Computed values

| compound | symmetry | system | theory | volume [Å³ per atom] |
|---|---|---|---|---|
| LiHg2TlS4 | I-42m | - | optB88-vdW | 26 |
| Ir2PdZn3 | Cmmm | - | hybrid DFT (HSE06) | 14 |
| Bi5SbWO12 | P1 | +4.5% biaxial strain in the (010) plane | CHGNet 0.3.0 (machine-learned potential) | 17 |
| Pt3TeSe5 | P3m1 | - | HSE06+D3(BJ) | 20 |